Calculated properties

When a two-atom system of uncharged C and Se in free space (lowest electronic state located, positive if the negative end points away from Se) is calculated with scalar-relativistic r2SCAN, the permanent dipole moment (PDM) at R = 0.9 Å is 2.88 D, the permanent dipole moment (PDM) at R = 1 Å is 3.37 D, the permanent dipole moment (PDM) at R = 1.1 Å is 3.50 D, the permanent dipole moment (PDM) at R = 1.2 Å is 3.45 D, the permanent dipole moment (PDM) at R = 1.3 Å is 3.29 D and the permanent dipole moment (PDM) at R = 1.4 Å is 3.05 D. When a silicon–carbon divacancy (V_{Si}–V_{C}) in 4H-SiC (P6_3mc, No. 186) (4H polytype, charge -2, on the Si site with 4 C at 1.88 to 1.89 Å and the C site with 4 Si at 1.88 to 1.90 Å, atom: C with 3 Si at 1.77 to 1.79 Å, 2.1 Å from the defect) is calculated with DFT (r2SCAN) (remark: the vacancy's electrons may be shared out unevenly), the C Bader charge q (ground state) is -2.62 e and the change in C Bader charge relative to the perfect crystal is 0.11 e. When F on O's site next to a vacancy of O in HfO2 (Pca21) (in its lowest form at each charge) is calculated with DFT (r2SCAN) (remark: not checked against measurements), the lowest principal value of the defect elastic dipole, q = +1, Fermi energy at the valence-band maximum (expansion positive) is -6.2 eV, the elastic dipole tensor, middle principal component, q = +1, EF at VBM, positive if the defect expands the lattice is -3.1 eV and the largest elastic dipole eigenvalue at charge +1, Fermi energy at the valence-band maximum (positive if the lattice expands) is 2.2 eV. When the gas-phase dissociative ionization e⁻ + InMe(nBu) → In(nBu)⁺ + CH3 + 2 e⁻ is calculated with B2GP-PLYP-D3(BJ)//ωB97X-D3(BJ) (remark: not checked against measurements), the thermochemical onset at 0 K is 7.82 eV. When Ta replacing B (Ta_{B}) in BN (F-43m, No. 216) (q = +2) is calculated with DFT (PBEsol) (remark: from a small supercell, whose images affect the defect strongly), the isotropic on-site force constant of Ta is 51.5 eV/Å². When the reaction MoCl5 → MoCl4* + Cl* at a full inhibitor layer of CF3C2H4SH (bound by CF3C2H4SH + OH* → C3H4SF3* + H2O; 2.7 per nm²), less one molecule per cell, on amorphous Al2O3 surface with an OH density of 7.2 nm⁻² (1.11 nm² supercell) is calculated with optB88-vdW//r2SCAN+rVV10 (remark: not checked against measurements; from a constrained structure, not a true saddle; one patch of a glass that a learned potential made; the slab has a lower form), the apparent barrier (transition state vs. separated reactants) is -0.60 eV, the barrier height measured from the adsorbed state is 1.44 eV and the ΔETS = ETS(with inhibitor) − ETS(without inhibitor), best site on each surface is 0.98 eV. When a surface Ir atom (bonded to 9 Ir, and to N and Ti of the adsorbate; 0.2 Å above the adsorbate-free surface's top heavy atom) beside intact adsorbed Ti(NMe2)4 on clean (111) surface of iridium (adsorbed at a surface density of 0.98 × 10¹⁴ per cm²) is calculated with PBEsol ΔSCF on r2SCAN+rVV10 geometries (remark: its lab check passed, but had no case like this), the Ir 4f7/2 binding energy (referenced to the Fermi level, calibrated to one measured line) is 60.66 eV and the ΔBE(Ir 4f7/2) vs. the substrate peak is -0.14 eV. When (In, Nb) co-doped monoclinic HfO2 (P21/c) with 12.5% In and 12.5% Nb on the cation sites (zero stress, one Hf24In4Nb4O64 special quasirandom structure (SQS)) is calculated with r2SCAN+rVV10, the Q_Bader(In), mean is 2.03 e, the Q_Bader(Hf), mean is 2.72 e, the Q_Bader(Nb), mean is 2.88 e and the Q_Bader(O), mean is -1.33 e. We ran ωB97M-V without VV10//ωB97X-D3(BJ) on gaseous PtBr4 (name: platinum tetrabromide) (remark: a ground state's spin is unsure) and found that its μ is 0.01 D. When the reaction Si-Si + HCl → Si-Cl + H-Si of one molecule with one Si-Si bond in a-SiC:H with 42 at.% H (modeled as Si40C44H60) (attack on one representative Si center with 1 H, 1 C and 2 Si neighbors, breaking its 2.4 Å bond to Si with 3 C and 1 Si neighbors at 89°, 111° and 119° to that bond) is calculated with r2SCAN+rVV10 (remark: the glass is a bond-switching model), the zero-point shift in the energy of the molecular precursor state at the bond (free gas and empty glass as reference) is 0.04 eV and the change in zero-point energy on reaction (from the free molecule and the empty glass) is 0.10 eV. When the elementary step Si3H8* → SiH3SiH2* + SiH3* on CoSi(100) with mixed Co/Si termination is calculated with optB88-vdW//rev-vdW-DF2 (remark: the same calculation in rev-vdW-DF2 missed its lab check; it probably has a faster way to split), the ETS − E(gas-phase reactant) is -2.78 eV. When a surface O atom (bonded to Si, and to Ru of the adsorbate; 0.2 Å below the adsorbate-free surface's top heavy atom) beside the adsorbed product of the step O-Ru(C5H5)* + H2 → O-RuH* + CpH (earlier: RuCp2 binds at O-H and loses Cp as CpH) on α-cristobalite SiO2(101) with 4.9 single silanols per nm² (coverage 0.61 per nm²) is calculated with r2SCAN on r2SCAN+rVV10 geometries (remark: the product may have lower forms), the ground-state q_Bader(O) is -1.40 e and the final-state partial charge on O from Bader analysis, including the charge of the core hole is -0.82 e. We ran DFT (r2SCAN) on a Ga atom (bonded to 4 O; 3.80 Å from the defect) at an O vacancy (charge +2; the missing O was bonded to 4 Ga; nearest metals Ga at 2.1 Å, Ga at 2.2 Å, Ga at 2.3 Å, Ga at 2.4 Å and Ga at 3.3 Å) in amorphous Ga2O3 (remark: not checked against measurements; a learned potential made the glass; without the cell's charged background, about 0.2 eV higher per unit of positive charge; with the core hole its sign may differ) and found that its initial-state ΔBE(Ga 1s) vs. the Ga mean in the defect-free film is -0.20 eV and its initial-state chemical shift of the Ga 1s XPS binding energy from the same atom's defect-free value is 0.07 eV. We ran r2SCAN+rVV10//rev-vdW-DF2 on the elementary step SiIN(CH3)2* + * → SiN(CH3)2* + I* on TaSi2(10-12) with Si termination (remark: the same calculation in rev-vdW-DF2 missed its lab check) and found that its activation barrier relative to the adsorbed reactant is 0.59 eV. When gaseous W(CO)4(OH2)⁺ (doublet, cation of: aquatetracarbonyltungsten) is calculated with ωB97X-D3(BJ), the max. Hirshfeld spin population per carbonyl ligand is 0.17 and the Hirshfeld spin population on the aqua ligand is 0.01. When Pt replacing Zn (Pt_{Zn}) in ZnInGaO4 (R3m, No. 160) is calculated with hybrid DFT (HSE06), the ZPL of the conduction-band-to-defect transition (initial charge state +2) is 1.81 eV, the relaxation energy E_rel (electron capture, initial charge +2) is 1.05 eV, the average phonon energy for electron capture in charge state +2 is 65 meV, the Huang–Rhys factor (lower bound) for electron capture in the +2 charge state is 16.1, the classical electron capture barrier ΔEb (initial charge +2) is 0.14 eV and the peak photon energy emitted if electron capture by the +2 charge state is radiative is 0.76 eV. When a Ga atom (neighbours O at 1.83, 1.90, 2.06 and 2.10 Å; nearest metal Ga at 2.76 Å; 1.48 Å from the defect) with the most spin in its sphere at an O vacancy (charge +1; the missing O was bonded to 3 Ga; nearest metals Ga at 1.5 Å, Ga at 1.9 Å, Ga at 2.2 Å, Ga at 3.2 Å and Ga at 3.6 Å) in a-Ga-Zn-O (cation ratio Ga:Zn = 5:1) is calculated with DFT (r2SCAN) (remark: a learned potential made the glass; this form is never the stable one in HSE06), the s-orbital spin population in the atom's PAW sphere is 0.077 electrons, the α minus β p-electron population in the atom's PAW sphere is 0.068 electrons and the d-orbital spin population in the atom's PAW sphere is 0.010 electrons. When the asymmetric 26.5° grain boundary (7 -12 4)/(-13 -6 2) (Σ19) in CsCl-type NiAl is calculated with DFT (r2SCAN), the Vxs/A is 0.25 Å, the min. Al-Al interatomic distance, d_min is 2.49 Å, the shortest aluminum-nickel distance is 2.28 Å and the min. Ni-Ni interatomic distance, d_min is 2.44 Å. When an F atom (bonded to B) of intact adsorbed BF3 on bare C54-phase TiSi2(001) (adsorbed at a surface density of 0.64 × 10¹⁴ per cm²) is calculated with PBEsol ΔSCF on r2SCAN+rVV10 geometries (remark: not checked against measurements; the thin slab distorts; the surface is metastable, as it has a lower form), the F 1s CLS vs. B-bonded F in gas-phase BF3 (WF of the adsorbate-free surface added) is -4.76 eV. When Ta(CH2)(CH3)2Cl2(ads) → Ta(CH3)2Cl2(ads) + CH2(ads) on Al3Ta(110) with Al termination is calculated with r2SCAN+rVV10//rev-vdW-DF2 (remark: the same calculation in rev-vdW-DF2 missed its lab check), the activation barrier relative to the adsorbed reactant is 0.50 eV. We ran r2SCAN-D4//PBE0-D3(BJ) on the gas-phase reaction Ta(OtBu)5 + H2S → Ta(OtBu)4(SH) + tBuOH (remark: not checked against measurements; the saddle lies below the separated products; the barrier from the reactants' complex may be much higher) and found that its single-step enthalpy barrier at 298 K from separated reactants is -6.6 kJ/mol. When Ga on the N site (Ga_{N}) in α-GaN (charge +3, spin 1/2, about Cs symmetry, nucleus: Ga with 2 N at 2.13 Å and 3 Ga at 2.38 to 2.39 Å, part of the defect and with the most spin) is calculated with hybrid DFT (HSE06) (remark: this charge is never the stable one; the isotropic part lacks core polarization), the ⁶⁹Ga A-tensor eigenvalue of least magnitude is 301 MHz, the middle principal value of A(⁶⁹Ga) by magnitude is 302 MHz and the principal value of A(⁶⁹Ga) with the greatest magnitude is 678 MHz. When L12 Al3Sc Σ5 (210)[001] STGB containing Ru substituted for Al (0.89 at/nm² of solute) is calculated with DFT (r2SCAN) (remark: not checked against measurements), the segregation energy from the same sort of site in bulk Al3Sc (negative if bound) at the most stable site is -0.97 eV. When MoO3(O2)²⁻ (aq) (roughly trigonal bipyramidal, singlet, ligand bound by 2 O; ligand, in any protonation state: peroxide) is calculated with ωB97M-V/SMD//B3LYP-D4 with no outer waters, the energy of the highest occupied molecular orbital is -8.901 eV, the lowest unoccupied MO energy (orbital may be spatially diffuse) is 1.093 eV, the ΔG_solv (implicit solvent) is -907.0 kJ/mol and the μ (center-of-mass origin) is 0.52 D.